Relaxed structures from a DFT study of Ba on Hf's site next to interstitial H in HfO2 (P21/c)

They can include metastable forms and reference structures, such as a clean host or a free molecule. Learned potentials proposed many of the starting structures, and made any amorphous part.

A periodic cell (BaHHf47O96, charge -1), relaxed in HSE06:
145
Lattice="-4.2463 10.3485 -5.2284 4.2463 10.3485 5.2284 11.134 -5.1742 -5.2284" pbc="T T T"
Hf 7.79 7.532 -8.93
O 6.189 6.424 -7.961
O 6.655 3.918 -7.745
O 6.723 9.045 -7.729
O 8.491 1.694 -7.064
O 3.387 6.91 -7.034
O 8.504 6.896 -7.016
Hf 5.108 2.803 -6.755
Hf 0.007 7.966 -6.769
Hf 5.103 7.978 -6.773
O 8.538 12.201 -6.628
Hf 7.342 0.199 -6.309
Hf 2.218 5.394 -6.317
Hf 7.296 5.388 -6.326
Hf 7.246 10.508 -6.265
Hf 2.22 10.553 -6.318
O 3.946 4.338 -6.056
O 9.063 9.555 -6.084
O 9.014 -0.932 -6.017
O 8.89 4.231 -6.029
O -1.112 9.497 -6.026
O 3.946 9.488 -6.02
O 10.78 1.207 -5.52
O 0.652 6.506 -5.365
O 10.903 -3.869 -5.343
O 5.767 1.328 -5.348
O 5.734 6.528 -5.33
O 10.874 6.592 -5.345
O 0.658 11.67 -5.338
O 5.737 11.697 -5.27
O 10.945 11.695 -5.303
O 6.215 3.84 -5.121
O 1.165 9 -5.131
O 6.239 9.026 -5.118
O 8.078 0.86 -4.425
O 2.95 6.031 -4.41
O 8.024 6.05 -4.423
O -2.149 11.196 -4.403
O 2.948 11.205 -4.407
O 7.994 11.133 -4.317
Hf 9.725 4.993 -4.158
Hf 9.833 -0.187 -4.145
Hf 4.676 4.967 -4.142
Hf -0.415 10.122 -4.145
Hf 4.657 10.141 -4.118
Hf 9.775 10.157 -4.14
Hf 9.784 15.307 -4.14
Ba 12.154 2.535 -3.823
Hf 6.9 2.368 -3.718
Hf 1.772 7.544 -3.703
Hf 6.875 7.556 -3.685
Hf 12.008 7.573 -3.722
Hf 1.785 12.722 -3.693
Hf 6.871 12.714 -3.661
Hf 12.027 12.706 -3.683
O 3.538 3.422 -3.468
O -1.564 13.691 -3.458
O 8.624 -1.7 -3.41
O 8.608 3.431 -3.436
O -1.639 8.635 -3.427
O 3.503 8.621 -3.398
O 8.62 8.613 -3.45
O 3.506 13.807 -3.42
O 8.607 13.786 -3.43
O 0.221 6.431 -2.784
O 10.437 6.514 -2.76
O 5.33 1.236 -2.745
O 5.314 6.433 -2.709
O 0.212 11.597 -2.722
O 5.308 11.593 -2.693
O 10.42 11.611 -2.73
O 5.35 16.774 -2.743
O 10.338 1.139 -2.566
O 0.703 9.083 -2.562
O 5.826 -1.255 -2.51
O 0.686 3.894 -2.506
O 5.829 3.93 -2.519
O 5.805 9.093 -2.497
O 10.923 9.118 -2.516
O 0.7 14.258 -2.496
O 5.802 14.271 -2.489
O 10.738 4.093 -2.41
O 2.552 1.737 -1.818
O 7.59 1.744 -1.795
O 2.49 6.907 -1.761
O 7.636 6.899 -1.813
O 12.769 6.874 -1.838
O 2.53 12.081 -1.81
O 7.612 12.106 -1.76
O 2.552 17.208 -1.818
Hf -0.925 7.977 -1.56
Hf 9.362 7.979 -1.551
Hf -0.901 2.789 -1.522
Hf 4.293 2.786 -1.548
Hf 9.34 2.794 -1.525
Hf 4.217 7.978 -1.507
Hf -0.912 13.174 -1.535
Hf 4.238 13.166 -1.526
Hf 1.412 0.251 -1.072
Hf 1.351 5.335 -1.091
Hf 6.46 5.391 -1.078
Hf 11.565 5.432 -1.084
Hf 1.29 10.584 -1.117
Hf 6.471 10.561 -1.086
Hf 1.348 15.727 -1.078
H 12.413 2.661 -1.01
O 3.146 4.291 -0.904
O 8.167 4.309 -0.79
O 13.293 4.28 -0.792
O 3.005 9.462 -0.778
O 8.194 9.501 -0.836
O 3.06 14.646 -0.795
O 4.887 6.513 -0.093
O 10.01 6.512 -0.126
O 0.026 9.242 -0.131
O 4.927 11.728 -0.121
O 0.224 3.788 0.099
O 5.418 3.819 0.097
O 10.504 3.831 0.142
O 5.372 9.041 0.104
O 10.487 9.009 0.101
O 0.231 14.235 0.109
O 5.383 14.21 0.118
O 0.273 19.397 0.143
O 2.07 5.695 0.788
O 7.203 6.047 0.804
O 12.327 6.06 0.814
O 2.043 11.214 0.789
O 7.191 11.184 0.821
O 2.1 16.403 0.801
Hf 3.829 10.239 1.038
Hf 3.821 4.915 1.058
Hf 8.922 4.961 1.079
Hf 8.925 10.128 1.077
Hf 3.806 15.31 1.091
Hf 6.027 7.563 1.538
Hf 11.153 7.565 1.526
Hf 6.05 12.737 1.525
O 7.792 8.591 1.775
O 2.616 13.812 1.812
O 3.038 8.749 1.967
O 4.45 6.428 2.536
O 4.477 11.606 2.506
O 5.233 9.076 2.852
Hf 3.588 8.059 3.763

A periodic cell (BaHHf47O96, charge -3), relaxed in HSE06:
145
Lattice="-4.2463 10.3485 -5.2284 4.2463 10.3485 5.2284 11.134 -5.1742 -5.2284" pbc="T T T"
Hf 7.741 7.571 -8.899
O 6.194 6.439 -7.922
O 6.694 3.916 -7.734
O 6.678 9.098 -7.721
O 8.484 1.725 -7.022
O 8.536 6.883 -7.042
O 3.337 6.942 -6.929
Hf 5.147 2.769 -6.777
Hf -0.043 7.984 -6.776
Hf 5.069 7.993 -6.618
Hf 7.344 0.204 -6.311
Hf 2.22 5.325 -6.323
Hf 7.361 5.38 -6.316
Hf 7.348 10.562 -6.315
O 4.016 4.286 -6.145
O 9.101 9.503 -6.057
O 3.924 9.6 -6.09
O 9.049 -0.879 -5.989
O 9.046 4.283 -6.005
O -1.37 9.386 -6.001
O 0.533 6.392 -5.515
O 10.929 6.486 -5.367
O 10.857 -3.824 -5.311
O 5.769 1.3 -5.346
O 10.887 1.343 -5.283
O 5.818 6.43 -5.346
O 0.919 9.252 -5.349
O 5.795 11.711 -5.337
O 10.907 11.668 -5.324
O 6.4 9.067 -5.161
O 6.283 3.794 -5.132
H 4.521 8.088 -4.479
O 2.958 11.306 -4.515
O 8.077 0.859 -4.408
O 2.921 5.634 -4.443
O 8.096 6.062 -4.431
O -2.215 11.248 -4.422
O 8.097 11.211 -4.416
Hf 4.696 4.909 -4.167
Hf 9.801 -0.221 -4.108
Hf 9.8 4.968 -4.147
Hf 4.675 10.086 -4.147
Hf 9.792 10.111 -4.147
Hf -0.518 10.163 -4.14
Hf 9.79 15.317 -4.104
Ba 2.035 7.73 -3.856
Hf 6.916 2.375 -3.703
Hf 12.02 2.384 -3.666
Hf 6.83 7.554 -3.71
Hf 12.054 7.567 -3.691
Hf 1.773 12.73 -3.727
Hf 6.902 12.706 -3.707
Hf 12.028 12.711 -3.7
O 3.561 3.328 -3.454
O 8.625 -1.728 -3.36
O 8.631 3.468 -3.415
O -1.674 8.632 -3.414
O 8.627 8.609 -3.433
O -1.652 13.811 -3.407
O 3.483 13.845 -3.389
O 8.644 13.765 -3.448
O 3.448 9.389 -2.79
O 0.19 11.691 -2.782
O 5.349 16.782 -2.786
O 5.336 1.245 -2.742
O 10.449 1.264 -2.705
O 5.288 6.414 -2.709
O 10.483 6.441 -2.744
O 5.368 11.596 -2.724
O 10.456 11.58 -2.736
O 5.809 -1.261 -2.56
O 0.088 6.358 -2.611
O 0.737 3.901 -2.503
O 5.815 3.913 -2.493
O 10.919 3.937 -2.465
O 5.924 9.046 -2.477
O 10.933 9.093 -2.496
O 5.806 14.238 -2.505
O 0.671 14.298 -2.499
O 0.479 9.256 -2.419
O 2.519 1.683 -1.81
O 7.637 1.776 -1.834
O 12.753 1.751 -1.757
O 7.649 6.86 -1.842
O 12.779 6.908 -1.786
O 2.518 12.038 -1.83
O 7.665 12.042 -1.815
O 2.497 17.201 -1.844
O 2.628 6.85 -1.586
Hf 9.351 7.96 -1.554
Hf -0.874 2.837 -1.519
Hf 4.215 2.823 -1.526
Hf 9.359 2.816 -1.511
Hf -0.883 7.963 -1.524
Hf -0.873 13.138 -1.542
Hf 4.219 13.129 -1.521
Hf 4.22 8.07 -1.428
Hf 1.296 0.224 -1.066
Hf 6.42 0.275 -1.123
Hf 1.336 5.444 -1.083
Hf 6.442 5.404 -1.083
Hf 11.593 5.404 -1.075
Hf 1.376 10.539 -1.077
Hf 6.468 10.561 -1.099
Hf 1.339 15.725 -1.069
O 3.038 4.278 -0.776
O 8.172 4.308 -0.791
O 13.301 4.335 -0.764
O 8.187 9.454 -0.8
O 3.005 14.584 -0.769
O 2.902 9.321 -0.475
O 4.851 1.42 -0.124
O 10.022 6.508 -0.143
O 4.872 11.636 -0.111
O 4.92 6.513 -0.049
O 0.229 3.851 0.124
O 5.378 3.888 0.123
O 10.495 3.859 0.129
O 5.352 9.038 0.141
O 10.502 9.001 0.101
O 5.344 14.121 0.092
O 0.242 14.175 0.122
O 0.201 19.367 0.138
O 0.222 9.01 0.165
O 7.235 6.088 0.785
O 7.198 11.193 0.791
O 2.107 11.286 0.83
O 2.087 16.399 0.802
O 2.042 6.025 0.889
O 12.304 6.035 0.856
Hf 3.777 4.968 1.104
Hf 8.925 4.968 1.087
Hf 8.928 10.121 1.073
Hf 3.846 15.353 1.094
Hf 3.774 10.129 1.166
Hf 6.002 7.53 1.543
Hf 11.15 7.569 1.546
Hf 6.027 12.704 1.529
O 7.709 8.653 1.821
O 2.558 8.682 1.949
O 2.615 13.863 1.859
O 4.413 6.449 2.522
O 4.438 11.629 2.535
O 4.902 9.096 2.747
Hf 3.338 7.982 3.75

A periodic cell (BaHHf47O96, charge -1), relaxed in DD-r2SCAN (22% exact exchange):
145
Lattice="-4.2408 10.328 -5.2028 4.2408 10.328 5.2028 11.0645 -5.164 -5.2028" pbc="T T T"
Hf 7.716 7.524 -8.881
O 6.118 6.409 -7.916
O 6.595 3.914 -7.711
O 6.662 9.033 -7.693
O 8.403 1.717 -7.005
O 3.324 6.919 -6.978
O 8.414 6.91 -6.955
Hf 5.055 2.796 -6.72
Hf -0.023 7.95 -6.731
Hf 5.049 7.961 -6.735
O 8.458 12.198 -6.568
Hf 7.275 0.198 -6.276
Hf 2.178 5.381 -6.283
Hf 7.226 5.377 -6.292
Hf 2.178 10.531 -6.281
Hf 7.187 10.485 -6.235
O 9.009 9.56 -6.072
O 8.959 -0.903 -6.008
O 8.83 4.248 -6.019
O 3.917 4.353 -6.045
O -1.115 9.508 -6.011
O 3.912 9.492 -6.005
O 10.697 1.212 -5.479
O 10.819 -3.856 -5.306
O 5.707 1.331 -5.313
O 0.619 6.496 -5.327
O 5.671 6.52 -5.295
O 10.794 6.578 -5.307
O 0.624 11.654 -5.3
O 10.861 11.675 -5.271
O 5.681 11.677 -5.238
O 6.166 3.832 -5.097
O 1.141 8.98 -5.105
O 6.189 9.006 -5.096
O 8 0.837 -4.381
O 2.897 5.996 -4.364
O 7.943 6.016 -4.377
O -2.177 11.152 -4.351
O 2.894 11.16 -4.356
O 7.92 11.089 -4.274
Hf 9.765 -0.18 -4.121
Hf 4.633 4.962 -4.116
Hf 9.656 4.989 -4.134
Hf -0.431 10.107 -4.118
Hf 4.614 10.124 -4.093
Hf 9.708 10.139 -4.117
Hf 9.72 15.282 -4.124
Ba 12.083 2.547 -3.802
Hf 6.843 2.368 -3.696
Hf 1.743 7.533 -3.679
Hf 6.82 7.546 -3.665
Hf 11.931 7.556 -3.698
Hf 1.752 12.702 -3.667
Hf 11.947 12.685 -3.662
Hf 6.818 12.692 -3.642
O 3.517 3.395 -3.465
O -1.556 13.638 -3.456
O 8.576 -1.717 -3.41
O 8.561 3.404 -3.435
O -1.632 8.594 -3.428
O 3.484 8.578 -3.397
O 8.573 8.576 -3.449
O 8.565 13.735 -3.442
O 3.486 13.755 -3.416
O 0.198 6.418 -2.758
O 5.279 1.234 -2.719
O 5.265 6.42 -2.685
O 10.362 6.499 -2.736
O 0.188 11.57 -2.695
O 5.259 11.57 -2.671
O 10.346 11.585 -2.708
O 5.299 16.741 -2.719
O 5.786 -1.247 -2.5
O 10.269 1.14 -2.548
O 0.673 3.894 -2.495
O 5.79 3.926 -2.505
O 0.692 9.07 -2.548
O 5.767 9.08 -2.489
O 10.861 9.1 -2.507
O 0.687 14.225 -2.481
O 5.765 14.247 -2.481
O 10.669 4.091 -2.398
O 2.506 1.765 -1.781
O 7.524 1.761 -1.763
O 7.568 6.91 -1.778
O 12.672 6.895 -1.799
O 2.483 12.089 -1.761
O 2.506 17.207 -1.777
O 2.446 6.922 -1.72
O 7.546 12.109 -1.732
Hf -0.907 2.783 -1.511
Hf 4.258 2.783 -1.532
Hf 9.28 2.786 -1.514
Hf -0.934 7.958 -1.548
Hf 4.188 7.961 -1.493
Hf 9.302 7.963 -1.539
Hf -0.918 13.142 -1.521
Hf 4.208 13.136 -1.512
Hf 1.393 0.253 -1.056
Hf 1.332 5.325 -1.077
Hf 6.413 5.38 -1.066
Hf 11.491 5.424 -1.079
Hf 6.427 10.538 -1.079
Hf 1.276 10.556 -1.105
Hf 1.331 15.689 -1.068
H 12.313 2.674 -0.997
O 3.136 4.318 -0.914
O 8.127 4.322 -0.797
O 13.244 4.305 -0.841
O 3.009 9.478 -0.797
O 8.161 9.51 -0.849
O 3.059 14.648 -0.811
O 4.846 6.505 -0.079
O 9.942 6.503 -0.115
O 0.014 9.222 -0.134
O 4.884 11.701 -0.107
O 0.218 3.778 0.095
O 5.385 3.812 0.1
O 10.454 3.822 0.136
O 5.359 9.024 0.097
O 10.433 8.991 0.1
O 0.227 14.201 0.108
O 5.358 14.176 0.116
O 0.27 19.355 0.139
O 2.03 5.656 0.819
O 7.144 6.016 0.829
O 12.245 6.022 0.829
O 1.999 11.125 0.842
O 7.136 11.146 0.839
O 2.066 16.343 0.827
Hf 3.815 10.207 1.049
Hf 3.794 4.912 1.066
Hf 8.872 4.955 1.08
Hf 8.875 10.112 1.077
Hf 3.786 15.285 1.089
Hf 5.984 7.554 1.534
Hf 11.092 7.554 1.521
Hf 6.014 12.716 1.522
O 7.761 8.556 1.753
O 2.622 13.75 1.776
O 3.117 8.607 1.875
O 4.438 6.392 2.543
O 4.444 11.582 2.506
O 5.212 9.082 2.837
Hf 3.575 8.032 3.742

A periodic cell (BaHHf47O96, charge -3), relaxed in DD-r2SCAN (22% exact exchange):
145
Lattice="-4.2408 10.328 -5.2028 4.2408 10.328 5.2028 11.0645 -5.164 -5.2028" pbc="T T T"
Hf 7.679 7.559 -8.863
O 6.136 6.426 -7.884
O 6.649 3.911 -7.71
O 6.631 9.082 -7.696
O 8.413 1.74 -6.979
O 8.462 6.89 -6.996
O 3.284 6.951 -6.881
Hf 5.105 2.763 -6.752
Hf -0.057 7.965 -6.752
Hf 5.028 7.974 -6.595
Hf 7.292 0.201 -6.289
Hf 2.192 5.311 -6.305
Hf 7.307 5.365 -6.294
Hf 7.296 10.536 -6.294
O 4.001 4.312 -6.15
O 9.056 9.503 -6.054
O 3.917 9.612 -6.104
O 9.004 -0.856 -5.984
O 9.001 4.292 -6.003
O -1.364 9.387 -6
O 0.51 6.378 -5.493
O 10.784 -3.814 -5.287
O 5.723 1.301 -5.325
O 10.815 1.339 -5.262
O 5.776 6.421 -5.321
O 10.86 6.471 -5.347
O 0.91 9.232 -5.336
O 10.834 11.645 -5.301
O 5.75 11.689 -5.316
O 6.244 3.787 -5.122
O 6.359 9.042 -5.145
H 4.46 8.085 -4.5
O 2.925 11.269 -4.497
O 8.011 0.835 -4.375
O 2.877 5.591 -4.412
O 8.036 6.026 -4.398
O -2.229 11.204 -4.39
O 8.032 11.164 -4.381
Hf 4.663 4.905 -4.156
Hf 9.744 -0.218 -4.095
Hf 9.75 4.958 -4.137
Hf -0.519 10.144 -4.13
Hf 4.643 10.075 -4.141
Hf 9.738 10.095 -4.135
Hf 9.734 15.29 -4.09
Ba 2.029 7.711 -3.853
Hf 6.873 2.375 -3.696
Hf 11.954 2.38 -3.657
Hf 6.799 7.539 -3.702
Hf 11.986 7.552 -3.683
Hf 1.754 12.706 -3.721
Hf 6.861 12.685 -3.7
Hf 11.962 12.688 -3.69
O 3.556 3.296 -3.469
O 8.612 13.714 -3.461
O 8.591 -1.75 -3.374
O 8.599 3.439 -3.429
O -1.657 8.594 -3.426
O 8.595 8.569 -3.444
O -1.637 13.763 -3.416
O 3.472 13.798 -3.4
O 3.426 9.38 -2.78
O 0.18 11.664 -2.774
O 5.311 16.747 -2.776
O 5.299 1.241 -2.734
O 10.387 1.259 -2.696
O 5.243 6.411 -2.705
O 10.421 6.426 -2.735
O 5.332 11.572 -2.719
O 10.394 11.555 -2.725
O 5.783 -1.255 -2.563
O 0.077 6.34 -2.606
O 0.735 3.893 -2.506
O 5.787 3.914 -2.499
O 10.869 3.931 -2.469
O 5.893 9.031 -2.484
O 10.882 9.078 -2.498
O 5.78 14.212 -2.509
O 0.671 14.268 -2.503
O 0.479 9.237 -2.423
O 2.492 1.699 -1.795
O 7.578 1.803 -1.818
O 7.595 6.867 -1.823
O 12.699 6.914 -1.766
O 2.496 12.022 -1.82
O 7.608 12.045 -1.793
O 2.471 17.183 -1.827
O 12.67 1.769 -1.732
O 2.595 6.854 -1.565
Hf 9.309 7.941 -1.554
Hf -0.87 2.828 -1.519
Hf 4.195 2.812 -1.531
Hf 9.313 2.807 -1.514
Hf -0.877 7.944 -1.527
Hf -0.868 13.107 -1.542
Hf 4.2 13.096 -1.526
Hf 4.199 8.052 -1.429
Hf 1.287 0.221 -1.069
Hf 6.392 0.272 -1.134
Hf 1.325 5.426 -1.087
Hf 6.408 5.391 -1.087
Hf 11.535 5.389 -1.078
Hf 1.375 10.508 -1.083
Hf 6.434 10.536 -1.105
Hf 1.331 15.688 -1.074
O 3.037 4.287 -0.799
O 8.147 4.322 -0.816
O 13.253 4.349 -0.785
O 8.162 9.457 -0.827
O 3 14.565 -0.791
O 2.896 9.307 -0.478
O 4.822 1.415 -0.13
O 4.892 6.5 -0.054
O 9.971 6.497 -0.145
O 4.842 11.61 -0.116
O 0.238 3.841 0.11
O 10.453 3.849 0.112
O 5.361 3.875 0.106
O 0.232 8.987 0.149
O 5.339 9.016 0.126
O 10.459 8.98 0.085
O 0.249 14.142 0.106
O 5.325 14.086 0.073
O 0.21 19.326 0.126
O 7.19 6.055 0.789
O 7.151 11.148 0.795
O 2.089 11.244 0.836
O 2.068 16.345 0.805
O 2.023 5.99 0.896
O 12.232 5.997 0.865
Hf 3.766 4.959 1.09
Hf 8.889 4.96 1.071
Hf 8.891 10.104 1.057
Hf 3.835 15.322 1.079
Hf 3.765 10.109 1.157
Hf 5.978 7.517 1.528
Hf 11.101 7.555 1.528
Hf 6.005 12.681 1.509
O 7.695 8.614 1.784
O 2.622 13.816 1.826
O 2.568 8.641 1.922
O 4.395 6.431 2.507
O 4.422 11.604 2.519
O 4.896 9.078 2.723
Hf 3.336 7.962 3.728

A periodic cell (BaHHf47O96, charge -1), relaxed in r2SCAN:
145
Lattice="-4.2421 10.3633 -5.2226 4.2421 10.3633 5.2226 11.0983 -5.1817 -5.2226" pbc="T T T"
Hf 7.746 7.545 -8.917
O 6.141 6.43 -7.948
O 6.626 3.928 -7.739
O 6.694 9.063 -7.722
O 8.434 1.723 -7.029
O 3.345 6.943 -7.003
O 8.447 6.933 -6.98
Hf -0.01 7.981 -6.755
Hf 5.073 7.993 -6.76
Hf 5.079 2.81 -6.744
O 8.489 12.238 -6.592
Hf 7.3 0.202 -6.301
Hf 2.192 5.403 -6.309
Hf 7.251 5.4 -6.318
Hf 7.211 10.524 -6.259
Hf 2.191 10.571 -6.307
O 3.933 4.368 -6.07
O 9.037 9.593 -6.096
O 8.988 -0.905 -6.035
O 8.857 4.262 -6.045
O -1.108 9.54 -6.034
O 3.929 9.525 -6.03
O 10.726 1.217 -5.502
O 10.849 -3.869 -5.328
O 5.725 1.336 -5.335
O 0.626 6.519 -5.349
O 5.689 6.544 -5.317
O 10.824 6.602 -5.329
O 0.63 11.694 -5.321
O 5.698 11.718 -5.259
O 10.891 11.715 -5.292
O 6.192 3.844 -5.114
O 1.157 9.01 -5.122
O 6.216 9.037 -5.115
O 8.027 0.84 -4.396
O 2.914 6.017 -4.379
O 7.97 6.037 -4.392
O -2.173 11.19 -4.366
O 2.909 11.199 -4.37
O 7.947 11.128 -4.288
Hf 9.796 -0.185 -4.135
Hf 4.653 4.974 -4.13
Hf 9.684 5.002 -4.148
Hf -0.424 10.136 -4.132
Hf 4.632 10.155 -4.107
Hf 9.738 10.169 -4.13
Hf 9.75 15.33 -4.137
Ba 12.113 2.551 -3.814
Hf 6.863 2.37 -3.712
Hf 1.752 7.554 -3.695
Hf 6.839 7.568 -3.68
Hf 11.963 7.578 -3.716
Hf 1.76 12.741 -3.682
Hf 6.838 12.731 -3.657
Hf 11.979 12.723 -3.677
O 3.528 3.408 -3.48
O 8.585 3.414 -3.451
O 8.595 8.605 -3.464
O -1.557 13.686 -3.47
O 8.588 13.783 -3.457
O 8.6 -1.723 -3.426
O -1.632 8.623 -3.442
O 3.496 8.608 -3.412
O 3.497 13.802 -3.431
O 0.2 6.439 -2.77
O 5.292 1.237 -2.732
O 5.277 6.441 -2.697
O 10.387 6.521 -2.749
O 0.19 11.609 -2.708
O 5.271 11.609 -2.683
O 10.37 11.623 -2.72
O 5.312 16.797 -2.731
O 10.291 1.142 -2.559
O 0.703 9.1 -2.555
O 5.808 -1.252 -2.507
O 0.682 3.908 -2.502
O 5.812 3.94 -2.513
O 5.788 9.111 -2.496
O 10.893 9.132 -2.515
O 0.696 14.274 -2.489
O 5.785 14.296 -2.488
O 10.698 4.105 -2.405
O 2.519 1.77 -1.787
O 7.546 1.767 -1.767
O 7.59 6.933 -1.783
O 12.706 6.918 -1.805
O 2.493 12.13 -1.766
O 2.517 17.266 -1.782
O 2.457 6.944 -1.726
O 7.568 12.149 -1.737
Hf -0.933 7.989 -1.553
Hf -0.905 2.797 -1.516
Hf 4.274 2.797 -1.536
Hf 9.303 2.8 -1.516
Hf 4.201 7.993 -1.498
Hf 9.328 7.994 -1.543
Hf -0.917 13.193 -1.526
Hf 4.221 13.185 -1.516
Hf 1.397 0.259 -1.062
Hf 1.336 5.347 -1.084
Hf 6.428 5.403 -1.071
Hf 11.52 5.448 -1.084
Hf 1.279 10.596 -1.111
Hf 6.442 10.579 -1.084
Hf 1.334 15.747 -1.073
H 12.342 2.684 -0.996
O 3.143 4.331 -0.92
O 8.179 9.542 -0.854
O 8.144 4.336 -0.802
O 13.276 4.32 -0.845
O 3.015 9.51 -0.802
O 3.066 14.699 -0.816
O 4.854 6.528 -0.081
O 9.962 6.525 -0.118
O 0.015 9.256 -0.133
O 4.894 11.742 -0.11
O 0.222 3.791 0.098
O 5.402 3.824 0.102
O 10.479 3.834 0.139
O 10.46 9.02 0.101
O 5.375 9.054 0.099
O 5.374 14.225 0.119
O 0.231 14.25 0.111
O 0.276 19.421 0.142
O 2.036 5.677 0.819
O 7.16 6.038 0.834
O 12.273 6.042 0.834
O 2.005 11.166 0.845
O 7.153 11.184 0.844
O 2.072 16.399 0.832
Hf 3.803 4.925 1.071
Hf 8.892 4.967 1.086
Hf 8.896 10.142 1.083
Hf 3.825 10.24 1.054
Hf 3.795 15.332 1.096
Hf 5.993 7.576 1.539
Hf 11.113 7.574 1.525
Hf 6.025 12.755 1.526
O 7.773 8.585 1.758
O 2.623 13.798 1.781
O 3.116 8.642 1.886
O 4.447 11.623 2.514
O 4.439 6.415 2.551
O 5.224 9.115 2.849
Hf 3.58 8.064 3.76
